Formula  Space group  System  Functional  Mean distance d_avg of the 12 nearest atoms from the Zn site [angstrom]
LiZnGa2  P2/m  on the lattice of LiCdGa2  r2SCAN meta-GGA  2.922